Calculated properties

[r2SCAN] TlZnAsO4 [P21]: average electron effective mass = 0.86 mₑ